An O atom (in a molecule with no bond to the surface; bonded to C; accepting 2 H bonds from O) of intact adsorbed acetylacetone (enol) on α-cristobalite SiO<sub>2</sub>(101) slab with single (Q3) silanols at a coverage of 4.9 nm⁻² (adsorbed at an areal density of 0.61/nm²) was studied in PBEsol ΔSCF on r²SCAN+rVV10 geometries (remark: its lab check passed, but had no case like this), where its oxygen 1s ionisation energy referred to the adsorbate-free surface's vacuum level after calibration against a single measured line equals 537.91 eV and its oxygen 1s core-electron binding energy shift (ΔCEBE) from the same level in the substrate equals -0.03 eV.
An O atom (bonded to Mo) of intact adsorbed MoOCl4 on surface-hydroxylated m-HfO<sub>2</sub>(-111) (2.3 OH_t and 2.3 OH_br per nm²) (adsorbed at an areal density of 0.76/nm²) was studied in PBEsol ΔSCF on r²SCAN+rVV10 geometries (remark: its lab check passed, but had no case like this; partly dissociated, with a bond stretched by over 18%; a bond of the surface opens; less sure, as electrons probably drifted into a level that the hole pulls down), where its oxygen 1s ionisation energy referred to the adsorbate-free surface's vacuum level after calibration against a single measured line equals 536.69 eV and its oxygen 1s core-electron binding energy shift (ΔCEBE) from the same level in the substrate equals 1.34 eV.